compound; space group; system; functional; DOS near E_F (about ±0.2 eV) [states/eV per atom]
Si5C4Ge; R3m; at 4 GPa; GFN1-xTB (tight binding); 0.166